First-principles data

formula; space group; system; theory; calculated lowest direct bandgap [eV]
MgY2GeO6; R-3; -; MS1; 5.516
scandium orthotantalate; C2/c; constrained to the YTaO4 lattice; PBEsol; 3.707
NaBaTeF; P4/nmm; -; HSE06; 3.490
Al2SnSe; I-42d; +2% (110) biaxial strain; M08-SO; 3.226